Calculated properties

PBEsol on HSE06 geometries gives a Lu_Hf-Li_i pair in monoclinic HfO2 (space group P21/c, monoclinic) (charge +1, spin 1/2, about C1 symmetry, nucleus: Li with 5 O at 1.80 to 2.31 Å, 2 Hf at 2.48 to 2.75 Å and 1 Lu at 2.60 Å, part of the defect, 3.43 Å from the atom with the most spin) a ⁷Li Fermi contact coupling A_iso of -0.57 MHz, an anisotropic ⁷Li hyperfine constant b (A∥ = a + 2b) of 0.38 MHz, a ⁷Li quadrupolar coupling constant C_Q of 0.27 MHz and a Voronoi spin population of the atom of 0.000 electrons. DD-PBE0 on HSE06 geometries gives an Al_Ga-Li_Ga pair in wurtzite GaN (space group P63mc, hexagonal) (charge 0, spin 1, about C1 symmetry, nucleus: Li with 4 N at 1.92 to 2.32 Å, part of the defect, 2.27 Å from the atom with the most spin) a ⁷Li Fermi contact coupling A_iso of -7.91 MHz, an anisotropic ⁷Li hyperfine constant b (A∥ = a + 2b) of -1.33 MHz, a ⁷Li quadrupolar coupling constant C_Q of 0.41 MHz and a Voronoi spin population of the atom of 0.053 electrons. r2SCAN on HSE06 geometries predicts that a Ga_Mg-Li_Mg pair in cubic MgO (space group Fm-3m, cubic) (charge +1, spin 1/2, about Cs symmetry, nucleus: Li with 6 O at 1.96 to 2.31 Å, part of the defect, 2.31 Å from the atom with the most spin) (remark: HSE06, which gave the structure, may spread the hole too far) has a ⁷Li Fermi contact coupling A_iso of -3.17 MHz, an anisotropic ⁷Li hyperfine constant b (A∥ = a + 2b) of 1.14 MHz, a ⁷Li quadrupolar coupling constant C_Q of -0.03 MHz and a Voronoi spin population of the atom of 0.000 electrons. DFT-HSE06 gives a Li_Ga-Si_Ga pair in monoclinic Ga2O3 (charge +1, spin 1, on the Ga site with 4 O at a mean 1.84 Å and the Ga site with 4 O at a mean 1.84 Å, about C1 symmetry, nucleus: Li with 4 O at 1.84 to 1.97 Å, part of the defect, 1.97 Å from the atom with the most spin) a ⁷Li Fermi contact coupling A_iso of -2.84 MHz, an anisotropic ⁷Li hyperfine constant b (A∥ = a + 2b) of -1.53 MHz, a ⁷Li quadrupolar coupling constant C_Q of -0.14 MHz, a Voronoi spin population of the atom of -0.004 electrons, a spin-up minus spin-down s occupation in the atom's PAW sphere of -0.001 electrons and an atomic p spin population ρ_p (PAW sphere) of -0.002 electrons.